DFT results

- Ge$_3$Si (11$\bar{2}$0) surface (R3m), 9.9-Å-thick slab passivated with hydrogen: DFT-r2SCAN valence band maximum below the vacuum level 4.54 eV
- LiBiCl4 (C2/m), sheet, 1 layer: PBE+D3(BJ) valence band maximum below the vacuum level 7.43 eV
- SiO$_2$, (0001) surface slab, film thickness ~7 Å: DFT-PBE valence band maximum below the vacuum level 8.49 eV
- In$_6$Se$_5$S (Cm), ultrathin sheet, 2-layer-thick film: PBE0@PBE (remark: doubtful) valence band maximum below the vacuum level 6.47 eV